{"formula": "CH3C(CH2)CH3* → CH3C(CH2)CH2* + H* on Hf/N-terminated HfN(100)", "xc": "rev-vdW-DF2", "remark": "not checked against measurements", "reaction energy (each species adsorbed separately) [eV]": -0.68}
{"formula": "bare Pd(111) substrate", "case": "ordered monolayer of the thiol C10H5F17S (R-SH → RS* + ½ H2, R = 1H,1H,2H,2H-perfluorodecyl), molecules packed at 3.05 per nm², 1 to a cell", "xc": "r2SCAN+rVV10 on rev-vdW-DF2 geometries", "remark": "this kind of calculation missed its lab check; r2SCAN+rVV10's magnetism here may be an artefact; such changes were mostly too negative", "change in work function on coating [eV]": 0.12}